DFT results

At the HSE06 level, CaCd(SeCN)4 (I-4) shows a calculated bandgap energy of 3.90 eV.

According to r²SCAN, Mg6SbPN2 (P4/mmm) has a calculated bandgap energy of 1.67 eV.

At the HSE06 level, S3Br (P-1) shows a calculated bandgap energy of 2.48 eV.

At the DD-r²SCANH with spin-orbit coupling level, NaBiZn2Te4 (P-3m1) shows a calculated bandgap energy of 1.15 eV.

According to HSE06, K2TaO3(OH) (Cm) has a calculated bandgap energy of 3.82 eV.

According to HSE06, Ba5CaC12O12N12 (R-3) has a calculated bandgap energy of 5.97 eV.

According to PBE, Os2ZrAl (Fm-3m) has a calculated bandgap energy of 0.00 eV.

At the HSE06+D3 level, NaAgCl2 (P4/mmm) shows a calculated bandgap energy of 2.85 eV.